{"compound": "Nb2P5", "space_group": "P2_1/m", "method": "derived from the RPA on formation and cohesion (on PBEsol's orbitals)", "formation energy per P atom by the RPA [eV]": -0.89}
{"compound": "K3Zn(NO3)Cl4", "space_group": "Pnma", "method": "r2SCAN+rVV10", "net magnetic moment [μB per atom]": 0.00}
{"compound": "NaAl3P2S2", "space_group": "P-4m2", "method": "r2SCANh", "formation energy [eV per atom]": -1.07}
{"compound": "Cs2CeBr6", "space_group": "Fm-3m", "method": "DFT (r2SCAN)", "computed least direct gap [eV]": 1.47}